Simulation summary

Within PBE0-D3(BJ) on r2SCAN+rVV10 geometries, one HF molecule in amorphous SiO2 of low density (at one cell's bottleneck, centred 2.9 Å from the nearest atom of the undisturbed glass, closest contact H to O 2.25 Å) (remark: not checked against measurements; the glass is a bond-switching model; a lower path may be missing) is found to have a permeation barrier (highest point on the lowest-barrier path through the glass, relative to the free gas) of -0.18 eV and a percolation barrier for diffusion through the glass, measured from the deepest site of 0.21 eV.

Within r2SCAN-D4//ωB97X-D3(BJ), gaseous ZrF(NMe2) (name: (dimethylamido)fluorozirconium) (remark: not checked against measurements) is found to have a vertical detachment energy (VDE) of the anion of 0.59 eV.

A surface Mo atom (bonded to H and 10 Mo, and to Si of the adsorbate; level with the adsorbate-free surface's top heavy atom; one of 3 alike) beside the adsorbed product of the step SiH2* → SiH* + H* (earlier: SiH4 dissociates at its bond to H, then the fragment gives H to the face) on pristine molybdenum (110) substrate (coverage 0.89 × 10¹⁴ cm⁻²) was studied in r2SCAN on r2SCAN+rVV10 geometries (remark: the product may have lower forms), where its atoms-in-molecules (AIM) charge on Mo in the ground state equals 0.13 e, its Bader charge of Mo with the core hole (hole charge included) equals -0.36 e and its peak-to-peak variation of the initial-state molybdenum 3d5/2 shift among like atoms equals 0.16 eV.

Within RPBE + a wind-force scattering model, the jump of one host Ni atom into a neighboring Ni vacancy in orthorhombic nickel monosilicide in Pnma, orthorhombic (hop length 2.64 Å, hop vector (-0.5, 0, 0.12) in units of the lattice vectors a, b, c) (remark: the same calculation in r2SCAN missed its lab check; its sign is often wrong in transition metals) is found to have an electron-wind coefficient K = Z*$_{wind}$ ρ for current along the jump (negative for a push along the electron flow) of -214 micro-ohm cm.

the gas-phase reaction CH3CH2I → C2H4 + HI was studied in r2SCAN+rVV10//PBE0-D3(BJ) (remark: the same calculation in ωB97M-V missed its lab check on main-group barriers), where its single-step activation enthalpy at 298 K equals 198.7 kJ/mol.

an unsupported 8-cation-layer ZrO$_{2}$ (001) slab cleaved from the monoclinic P21/c phase (adsorbate density 2 H$_{2}$O/27 Å² on each face) was studied in r2SCAN+rVV10 (remark: the same calculation in HSE06 missed its lab check; sensitive to the arrangement of H; the k-mesh can miss a band edge), where its IE from the bulk valence band edge (two-face mean) equals 6.39 eV.

Within r2SCAN+rVV10//rev-vdW-DF2, the elementary step Al(CH$_{3}$)$_{2}$F* + * → Al(CH$_{3}$)$_{2}$* + F* on Rh(211) (remark: this method puts whole depositions too far uphill; the slab's lower magnetic state isn't used) is found to have a ΔE of reaction with adsorbates at infinite separation of 0.62 eV.

the Σ9 (111)/(-1-15)[1-10] asymmetric tilt grain boundary in CsCl-type RhAl was studied in RPBE (remark: not checked against measurements), where its GB energy equals 1.472 J/m2.

Within r2SCAN with semicore states, the 12 In atoms in amorphous In-Ga-Zn-O (In:Ga:Zn = 1:1:4) (pristine, quenched model 3) (remark: such values missed their lab check, which had only other elements; a learned potential made the glass) is found to have an absolute indium-115 quadrupolar coupling C_Q averaged over all indium atoms of 233 MHz, an average absolute nuclear quadrupole coupling constant (C_Q) of ¹¹⁵In for the 8 sites with 5-fold oxygen coordination of 218 MHz and an average absolute nuclear quadrupole coupling constant (C_Q) of ¹¹⁵In for the 4 sites with 6-fold oxygen coordination of 263 MHz.

Within ωB97M-V//ωB97X-D3(BJ), the gas-phase dissociation In(CH2tBu)Cl2⁺ → In(CH2tBu)Cl + Cl⁺ (remark: not checked against measurements; the ion is at best metastable) is found to have a fragmentation energy at 0 K of 7.83 eV.

Within scalar-relativistic r2SCAN, a single gas-phase pair of neutral Ga and Kr atoms (lowest-lying state found, taken as positive with the positive pole at Kr) is found to have an electric dipole moment at an internuclear distance of 2 Å of 4.03 D, an electric dipole moment at an internuclear distance of 2.2 Å of 3.28 D, an electric dipole moment at an internuclear distance of 2.4 Å of 2.56 D, an electric dipole moment at an internuclear distance of 2.6 Å of 1.94 D, an electric dipole moment at an internuclear distance of 2.8 Å of 1.43 D and an electric dipole moment at an internuclear distance of 3 Å of 1.03 D.

Within CCSD(T)//ωB97X-D3(BJ), gas-phase P(OH)⁺ production via e⁻ + P(OH)$_{2}$ → P(OH)⁺ + OH + 2e⁻ (remark: not checked against measurements) is found to have a thermochemical threshold E$_{th}$(0 K) of 12.47 eV.

one Mn atom on free-standing monolayer 1T-PtSe2 with one Se vacancy in the upper face (where it lands from below) was studied in r2SCAN+rVV10 (remark: this method missed its lab check), where its atom height above the monolayer mid-plane equals -1.50 Å.

Within HSE06 on r2SCAN+rVV10 geometries, zinc blende AlN with Y on 8.33% of the cation sites (stress-free, one quasi-random Al44Y4N48 cell) (remark: not checked against measurements) is found to have a ΔE relative to wurtzite of 95.5 meV per formula unit.

Within r²SCAN, a Si vacancy with added 4 H near the interface of SiO2 on Si(001) (model 3) (distance from interface 1 into the Si: 3.4 Å) (remark: one site in one model; a nearby site is lower; a lower state of another sort isn't counted; includes a wider rearrangement of the stack; not checked against measurements) is found to have a binding energy (positive if bound) relative to 4 separate atoms of interstitial H 8.3 Å into the Si (Fermi level at the VBM of Si) of 7.03 eV and a binding energy (positive if bound) relative to 4 separate atoms of interstitial H 8.3 Å into the Si (Fermi level at mid-gap of Si) of 8.54 eV.

EtCpH adsorbed on Ni-terminated δ-Ni2Si(100) (axes b < a < c) (EtCpH: 1-ethylcyclopentadiene) was studied in RPBE//rev-vdW-DF2 (remark: the same calculation in rev-vdW-DF2 missed its lab check), where its E$_{ads}$ (negative if bound) equals -0.75 eV and its E$_{f}$ (vs. CH$_{4}$(g), H$_{2}$(g)) equals 7.20 eV.

An O atom (bonded to 2 In and 2 Zn; 2.96 Å from the defect) at an O vacancy (charge 0; the missing O was bonded to 1 In and 3 Zn; nearest metals In at 1.5 Å, Zn at 1.8 Å, Zn at 1.9 Å, Zn at 2.6 Å and Zn at 3.0 Å) in amorphous In-Ga-Zn oxide (In:Ga:Zn = 5:1:6) was studied in r²SCAN (remark: not checked against measurements; a learned potential made the glass; with the core hole its sign may differ), where its initial-state O 1s core-level binding energy shift relative to the O average in the defect-free film equals 0.00 eV and its initial-state ΔBE(O 1s) vs. the same atom without the defect equals -0.28 eV.

Within r²SCAN, an In atom (bonded to 5 O; 3.03 Å from the defect) at an O vacancy holding one H (charge -1; as H on metal; the missing O was bonded to 2 In and 1 Ga; nearest metals Ga at 2.1 Å, Ga at 2.3 Å, In at 2.6 Å, In at 2.8 Å and In at 3.5 Å) in amorphous InGaZnO$_{4}$ (a-InGaZnO$_{4}$) (remark: not checked against measurements; a learned potential made the glass; it may ionize in a larger cell; metals trap two of the electrons, and in HSE06 such forms are almost never as stable as charge +1; without the cell's charged background, about 0.2 eV higher per unit of positive charge; with the core hole its sign may differ) is found to have an initial-state In 1s core-level binding energy shift relative to the In average in the defect-free film of -0.04 eV and an initial-state ΔBE(In 1s) vs. the same atom without the defect of 0.20 eV.

wurtzite GaN with 8.33% Gd on the cation sublattice ((0001) epitaxial film, +2% biaxial strain, alloy modeled by one Ga$_{44}$Gd$_{4}$N$_{48}$ SQS, polarization reversal of 48 formula units along the lowest path found without constraints) was studied in r2SCAN+rVV10 (remark: 4f levels left out), where its volume per cation site (TS) equals 24.58 Å3, its axial ratio c/a of the saddle-point configuration equals 1.580 and its calculated band gap (at the transition state) equals 1.85 eV.

Within DD-r2SCAN + one-dimensional multiphonon theory with HSE06 coupling, the complex formed by a Cd-on-Ga substitution and a N-site vacancy in wurtzite gallium(III) nitride in P6$_{3}$mc, hexagonal (total magnetic moment 0 μB for q = +2 and 1 μB for q = +1) (remark: one charge is never the lowest (negative U); from an extrapolated curve; other routes probably dominate; such values missed their lab check badly, and real capture can be far faster) is found to have an electron trapping cross-section at 300 K, direct multiphonon mechanism, trap charge +2 before capture of 1.5e-22 cm².

Within optB88-vdW//rev-vdW-DF2, HCO(ads) → CH(ads) + O(ads) on Si-terminated Mo$_{3}$Si(110) (remark: not checked against measurements) is found to have a ΔE of reaction with adsorbates at infinite separation of -0.88 eV.

the TaSi$_{2}$(10$\bar{1}$2) slab with one Sb atom substituted at the Ta site 0.8 Å below its Si-terminated surface (off-site relaxation of Sb) was studied in rev-vdW-DF2 (remark: this method missed its lab check on pure metals; metastable, as the impurity lies lower away from the site), where its formation energy of substitutional Sb at the Ta site relative to SbH$_{3}$(g) − 3/2 H$_{2}$(g) and Ta(s) equals 0.28 eV.

wurtzite AlN with 8.33% Er on the cation sublattice (no applied stress, one SQS realization with cell contents Al$_{44}$Er$_{4}$N$_{48}$, uniformly poled (one domain)) was studied in r2SCAN+rVV10 (remark: this method missed its lab check), where its piezoelectric charge coefficient (d33) equals 7.2 pm/V, its piezoelectric charge coefficient (d31) equals -3.0 pm/V, its piezoelectric charge coefficient (d15) equals -2.9 pm/V and its effective d33,f of a film clamped by its substrate, along c equals 5.12 pm/V.

Within r²SCAN, cubic ruthenium aluminide in Pm$\bar{3}$m, cubic (sheared along [11$\bar{1}$] on (123), cell otherwise free to relax) (remark: run without spin, though a magnetic state lies lower at the highest stress) is found to have a stiffness of the softest long-wavelength acoustic mode at a shear strain of 14% of 68.9 GPa and a stiffness of the softest long-wavelength acoustic mode at a shear strain of 17.5% of 53.7 GPa.

Within transition-state theory on RPBE//r2SCAN+rVV10, the etch step (*Si)2(*SiH)GeF + HF(g) → (*Si)2GeF2 + *SiH2 (HF breaking the Ge-Si dimer bond) on Si$_{0.5}$Ge$_{0.5}$(100)-(2×1) surface, each dimer atom capped by one H (Ge site with initial d(Ge–F) = 1.76 Å and d(Ge–Si) = 2.40, 2.41, 2.45 Å, 1.22 nm² supercell) (remark: r2SCAN+rVV10 missed its lab check on barriers; one random arrangement of the alloy) is found to have a log10 of the rate per vacant site in s⁻¹ for barrier crossing from the gas phase, 1 Torr and 25 °C of -19.5, a log10 of the rate per vacant site in s⁻¹ for barrier crossing from the gas phase, 1 Torr and 250 °C of -9.7, a log10 of the rate per vacant site in s⁻¹ for barrier crossing from the gas phase, 1 Torr and 600 °C of -4.5 and a log10 of the rate constant (s⁻¹) from the adsorbed state at 25 °C of -11.9.

A Ga atom (bonded to 4 O; 2.66 Å from the defect) at an O vacancy holding one H (charge +1; as H on metal; the missing O was bonded to 1 In, 1 Ga and 1 Zn; nearest metals Zn at 1.8 Å, In at 2.2 Å, Ga at 2.7 Å, Zn at 3.3 Å and Zn at 3.7 Å) in amorphous In-Ga-Zn oxide (In:Ga:Zn = 1:3:2) was studied in LAK on r2SCAN geometries (remark: such values missed their lab check; a learned potential made the glass), where its ⁷¹Ga NMR quadrupolar coupling parameter C_Q equals 18.8 MHz.

Within r2SCAN+rVV10, the reaction aniline → NHPh* + H* (by N-H scission) on hydroxylated m-HfO$_{2}$($\bar{1}$11) (2.3 terminal OH/nm², 2.3 bridging OH/nm²) (slab cell with a surface area of 1.31 nm²) (remark: the reference surface relaxed to a lower form; the surface rearranged as it relaxed) is found to have a Bader net atomic charge of the reacting Hf at the saddle point of 2.72 e, a Bader net atomic charge of the reacting O at the saddle point of -1.24 e, a Bader net atomic charge of the reacting N at the saddle point of -1.30 e and a Bader net atomic charge of the reacting H at the saddle point of 0.60 e.

the [CoCl$_{4}$(OH)]²⁻ anion in water (trigonal bipyramidal, quintet) was studied in ωB97M-V/SMD//B3LYP-D4 with 12 explicit outer waters, where its total IAO charge on the outer water molecules equals -0.40 e.

Within ωB97M-V//ωB97X-D3(BJ), gaseous Ni(MeCp)H (name: hydrido(methylcyclopentadienyl)nickel) (remark: not checked against measurements; spin-contaminated) is found to have an ionization energy without geometry relaxation of 8.12 eV.

gaseous Fe(OAc)2 (name: bis(acetato)iron) was studied in ωB97X-D3(BJ), where its Hirshfeld charge on Fe equals 0.54 e, its Hirshfeld charge on each acetato ligand equals -0.27 e, its Hirshfeld ρ$_{s}$(Fe) equals 3.71 and its Hirshfeld spin population on each acetato ligand equals 0.15.

Within HSE, CN substituting for Se in freestanding monolayer 2H-WSe$_{2}$ (remark: such values missed their lab check) is found to have a (+1/0) level relative to the valence band maximum of 0.80 eV, a (+1/0) level's depth below the conduction band minimum of 1.28 eV, a CTL (+1/0) w.r.t. vacuum of -4.68 eV, a (0/-1) level relative to the valence band maximum of 1.74 eV, a (0/-1) level's depth below the conduction band minimum of 0.33 eV and a CTL (0/-1) w.r.t. vacuum of -3.73 eV.

Within scalar-relativistic CCSD(T), a single gas-phase pair of neutral Rh and Hg atoms (zero of energy at infinitely separated atoms, lowest electronic state obtained) (remark: not checked against measurements) is found to have an E$_{int}$ at R = 1.5 Å of 34.27 eV, an E$_{int}$ at R = 1.6 Å of 22.24 eV, an E$_{int}$ at R = 1.8 Å of 8.946 eV, an E$_{int}$ at R = 2 Å of 3.122 eV, an E$_{int}$ at R = 2.2 Å of 0.615 eV and an E$_{int}$ at R = 2.4 Å of -0.230 eV.